* B2 ScAl in Pm-3m, +2.4% biaxial strain in the (001) plane: revPBE electronic density of states near the Fermi level (within about 0.2 eV) 0.416 states/eV per atom, average Fermi velocity 4.490 10⁵ m/s
* Re2CoSi in F-43m, No. 216: RPBE electronic density of states near the Fermi level (within about 0.2 eV) 0.586 states/eV per atom, average Fermi velocity 3.178 10⁵ m/s, DOS spin polarization near EF -16.42 %, max. atomic spin moment ms 1.491 μB